TmMoO₄F [P2₁/c] by r²SCAN (remark: 4f levels left out) → calculated smallest direct band-gap energy Eg,dir 4.26 eV
FrBiPo₂ [R-3m] by HSE06 → calculated smallest direct band-gap energy Eg,dir 0.98 eV, calculated Eg (with SOC) 0.00 eV
CaMgRuH₆ [F-43m] by HSE06 → calculated smallest direct band-gap energy Eg,dir 4.15 eV, calculated Eg (with SOC) 4.09 eV
BaCo₂Sn₄O₁₁ [C2/c] by r²SCAN+U → calculated smallest direct band-gap energy Eg,dir 1.68 eV, calculated Eg (with SOC) 1.68 eV